Simulation summary

rev-vdW-DF2 run on hydroxylated α-cristobalite SiO2(101) (single silanols, 4.9 OH/nm²), band of the Ru-C stretch of CH bonded to two C and Ru (mixed with the skeletal bend at C bonded to three C and Ru; skeletal bend at Ru bonded to five C and two O; one mode per cell) at the reacting site after the step O-H* + Ru(EtCp)(dmpd) → O-Ru(dmpd)* + EtCpH (dmpd = 2,4-dimethylpentadienyl), 1.6 nm² per periodic cell (remark: such values missed their lab check in r2SCAN+rVV10; the product may have lower forms) finished: harm. freq. = 446 cm^-1
r2SCAN+rVV10 run on amorphous InGaZnO4 surface with 6.9 OH groups per nm², band of the bend of OH bonded to two Zn (the lower in wavenumber of 2 such; one mode per cell) at the reacting site after the step O-H* + O-AlMe2* → (O)2AlMe* + CH4 (earlier: AlMe3 monomer binds at O-H and loses Me as CH4), 1.2 nm² per periodic cell (remark: such values missed their lab check in r2SCAN+rVV10; one small patch, and a learned potential made the glass; noisy force constants; the product may have lower forms) finished: harm. freq. = 696 cm^-1, harmonic wavenumber after deuteration (H → D) = 506 cm^-1
RPBE at r2SCAN's lattice run on wurtzite GaN (P6_3mc), gallium–phosphorus defect pair (Ga(i)–P(N)), charge +3, Cs symmetry, local vibrational mode: the 2nd highest of 3, in a phonon gap (remark: its lab check passed, but had no case like this) finished: harm. freq. = 438 cm^-1